Simulation summary

formula & symmetry & case & method & result \\
\hline
Cu$_5$HfSc$_4$ & P4/mmm & - & PET-OMAD-S (machine-learned potential) & single-crystal elastic constant C44 53.28 GPa; ν (Hill average) 0.318; longitudinal sound speed in the polycrystalline material 4.659 km/s; S-wave velocity of the polycrystalline material 2.406 km/s; elastic-constant Debye temperature T$_D$ 314.9 K \\
TaZr$_4$S$_{10}$ & C2/m & 2D sheet, 1 layer & rVV10 & cleavage energy 0.39 J m⁻² \\